Crystal, Space group, Case, Theory, Remark, Result
TaWS3Se, P3m1, "P(S) (site 1 of 3), 16.7% P-doped", LDA, -, "near-Fermi-level density of states (DOS, window half-width ≈ 0.4 eV) 0.380 states/eV per atom"
W2Co3Ir, R-3m, -, PBEsol, -, "near-Fermi-level density of states (DOS, window half-width ≈ 0.4 eV) 1.373 states/eV per atom; spin polarization near the Fermi level -21.12 %; largest local spin magnetic moment μ_spin 0.645 μ_B"
Si7C, P-43m, "N(Si) (next to 1 C), on 1 of 28 sublattice sites", r2SCAN, doubtful, "near-Fermi-level density of states (DOS, window half-width ≈ 0.4 eV) 0.119 states/eV per atom"
body-centered tetragonal indium, -, "Pb(In), on 1 of 27 sublattice sites", PBEsol, doubtful, "near-Fermi-level density of states (DOS, window half-width ≈ 0.4 eV) 0.421 states/eV per atom"
KAu4Ge2, I4/mcm, -, PBE, doubtful, "near-Fermi-level density of states (DOS, window half-width ≈ 0.4 eV) 0.322 states/eV per atom"
actinium dihydride, Fm-3m, "N(H), on 1 of 32 sublattice sites", r2SCAN, -, "near-Fermi-level density of states (DOS, window half-width ≈ 0.4 eV) 0.279 states/eV per atom"
SnPtSe4, P-3m1, -, rev-vdW-DF2, -, "near-Fermi-level density of states (DOS, window half-width ≈ 0.4 eV) 0.144 states/eV per atom"
PtNiGeSi, Pm, "Zn(Pt) (next to 2 Ge, 2 Ni, 2 Pt and 4 Si), on 1 of 8 sublattice sites", r2SCAN, -, "near-Fermi-level density of states (DOS, window half-width ≈ 0.4 eV) 0.336 states/eV per atom"
rock salt indium phosphide, -, "Si(P), on 1 of 16 sublattice sites", r2SCAN, doubtful, "near-Fermi-level density of states (DOS, window half-width ≈ 0.4 eV) 0.439 states/eV per atom"
VNbO4, P-421m, "neutral H interstitial, 24-atom cell", RPBE, -, "near-Fermi-level density of states (DOS, window half-width ≈ 0.4 eV) 0.344 states/eV per atom; spin polarization near the Fermi level 74.97 %; total spin moment ms of the cell 8.996 μ_B; largest local spin magnetic moment μ_spin 1.809 μ_B"
LaAg2, Fd-3m, -, LDA, -, "near-Fermi-level density of states (DOS, window half-width ≈ 0.4 eV) 1.001 states/eV per atom"
Fe4PtNi3, Cmmm, "Zn(Pt), on 1 of 4 sublattice sites", PBE, -, "near-Fermi-level density of states (DOS, window half-width ≈ 0.4 eV) 0.764 states/eV per atom; spin polarization near the Fermi level -44.34 %; total spin moment ms of the cell 51.53 μ_B; largest local spin magnetic moment μ_spin 2.719 μ_B"
Fe2Co3Ni3, Pmmm, -, PBE, "doubtful: the average over energy may be far from the value at the Fermi level itself, and can even change the other way", "near-Fermi-level density of states (DOS, window half-width ≈ 0.4 eV) 0.886 states/eV per atom"
YNb6Sn6, P6/mmm, "Al(Sn) (site 2 of 3), 16.7% Al-doped", PBE, -, "near-Fermi-level density of states (DOS, window half-width ≈ 0.4 eV) 0.505 states/eV per atom"
hcp Cu, P63/mmc, under -1.2% of biaxial strain in the (0001) plane, optB88-vdW, doubtful, "near-Fermi-level density of states (DOS, window half-width ≈ 0.4 eV) 0.305 states/eV per atom"
Fe3Co5Pt2, P4/mmm, -, r2SCAN, -, "near-Fermi-level density of states (DOS, window half-width ≈ 0.4 eV) 0.529 states/eV per atom; spin polarization near the Fermi level -51.50 %; largest local spin magnetic moment μ_spin 3.066 μ_B"